Simulation summary

GaN, sheet by PBEsol => theoretical band gap 2.02 eV